DFT (PBEsol) predicts that Ga2NAs (P3m1) (-1% biaxial strain in the (0001) plane) has a (ρλ)_c of 73.96 10⁻¹⁶ Ω m², an E$_{strained}$ − E$_{unstrained}$ of 2.113 meV atom⁻¹ and a ⟨σ$_∥$⟩ (tension positive) of -2.042 GPa.
r2SCAN meta-GGA gives Cd$_3$IrAu$_2$ (P4/mmm) a (ρλ)_c of 11.97 10⁻¹⁶ Ω m².
r2SCAN meta-GGA predicts that V$_2$Mo$_3$ (R$\bar{3}$m) has a (ρλ)_c of 8.859 10⁻¹⁶ Ω m².
r2SCAN meta-GGA gives SrPdCd4 (P-6m2) (on the lattice of SrPdAg4) a (ρλ)_c of 8.881 10⁻¹⁶ Ω m².
r2SCAN meta-GGA predicts that Y2InC (R-3m) has a (ρλ)_c of 34.79 10⁻¹⁶ Ω m².
r2SCAN meta-GGA gives Zr2AgAl (I4/mmm) (on the lattice of Zr2ZnAl) (remark: doubtful) a (ρλ)_c of 17.29 10⁻¹⁶ Ω m².
DFT (PBEsol) gives Ta$_3$Pd$_2$Zn (P4mm) (at the lattice parameters of Zr$_3$Pd$_2$Zn) a (ρλ)_c of 47.35 10⁻¹⁶ Ω m².
DFT (PBEsol) gives Au5In (R32) a (ρλ)_c of 9.922 10⁻¹⁶ Ω m².
r2SCAN meta-GGA predicts that Zr3C2 (R-3m) (on the lattice of Ta3C2) has a (ρλ)_c of 19.41 10⁻¹⁶ Ω m².
DFT (PBEsol) predicts that La2Rh3Au (R-3m) (on the lattice of La2Rh3Ni) has a (ρλ)_c of 13.28 10⁻¹⁶ Ω m².
DFT (PBEsol) predicts that Cu$_2$GaSi (P4/mmm) has a (ρλ)_c of 8.672 10⁻¹⁶ Ω m².
r2SCAN meta-GGA gives Y$_3$RuAu$_2$ (P4/mmm) a (ρλ)_c of 12.34 10⁻¹⁶ Ω m².
DFT (PBEsol) predicts that Sc3Ru2Cu (P4/mmm) (on the lattice of Ti3Ru2Cu) has a (ρλ)_c of 7.946 10⁻¹⁶ Ω m².
DFT (PBEsol) gives Y$_2$Pt$_3$Si (R$\bar{3}$m) (at the lattice parameters of Y$_2$Rh$_3$Si) a (ρλ)_c of 8.610 10⁻¹⁶ Ω m².
r2SCAN meta-GGA gives V (Im-3m) (-0.75% uniaxial strain along [111]) a (ρλ)_c of 3.533 10⁻¹⁶ Ω m², an E$_{strained}$ − E$_{unstrained}$ of 0.216 meV atom⁻¹ and a σ (uniaxial, tension positive) of -0.377 GPa.
DFT (PBEsol) gives BaRh$_2$Ge$_2$ (I4/mmm) a (ρλ)_c of 21.16 10⁻¹⁶ Ω m².
r2SCAN meta-GGA predicts that Hf$_2$ZrInC (P4/mmm) (at the lattice parameters of Hf$_2$TiInC) has a (ρλ)_c of 26.27 10⁻¹⁶ Ω m².
r2SCAN meta-GGA gives SrPd$_2$GeP (I4mm) a (ρλ)_c of 10.90 10⁻¹⁶ Ω m².
DFT (PBEsol) gives discandium carbide (P6$_3$/mmc) a (ρλ)_c of 134.5 10⁻¹⁶ Ω m² and a total-energy difference E − E_R$\bar{3}$m of 47.05 meV atom⁻¹.
r2SCAN meta-GGA predicts that HfWGeSi$_3$ (P4mm) has a (ρλ)_c of 31.78 10⁻¹⁶ Ω m².
DFT (PBEsol) gives Hf$_2$TiN$_2$ (R3m) (at the lattice parameters of Hf$_2$ZrN$_2$) a (ρλ)_c of 16.72 10⁻¹⁶ Ω m².
r2SCAN meta-GGA gives ZnIr$_2$Sn$_2$ (P$\bar{3}$m1) (at the lattice parameters of MgIr$_2$Sn$_2$) a (ρλ)_c of 24.23 10⁻¹⁶ Ω m².
DFT (PBEsol) gives BaCu$_2$BP (I4mm) a (ρλ)_c of 33.49 10⁻¹⁶ Ω m².
r2SCAN+D3(BJ) predicts that LaAu$_2$ZnAl$_2$ (P$\bar{3}$m1) has a (ρλ)_c of 19.42 10⁻¹⁶ Ω m².
r2SCAN meta-GGA predicts that TiTaGe (I4/mmm) has a (ρλ)_c of 15.26 10⁻¹⁶ Ω m².
r2SCAN meta-GGA gives TaAsP (P4/nmm) a (ρλ)_c of 27.13 10⁻¹⁶ Ω m².
DFT (PBEsol) predicts that scandium disilicide (I4$_1$/amd) has a (ρλ)_c of 8.805 10⁻¹⁶ Ω m².
r2SCAN meta-GGA gives MoCu$_4$ (I4/m) a (ρλ)_c of 11.39 10⁻¹⁶ Ω m².
r2SCAN meta-GGA gives ZrMoN (P4/nmm) a (ρλ)_c of 12.95 10⁻¹⁶ Ω m².
r2SCAN meta-GGA gives TaAl$_2$ (P4/nmm) a (ρλ)_c of 15.45 10⁻¹⁶ Ω m².
DFT (PBEsol) gives Ni2PdZn3 (P4/mmm) a (ρλ)_c of 17.69 10⁻¹⁶ Ω m².
r2SCAN meta-GGA predicts that Rh$_3$Zn$_2$Sb (P$\bar{3}$m1) has a (ρλ)_c of 14.62 10⁻¹⁶ Ω m².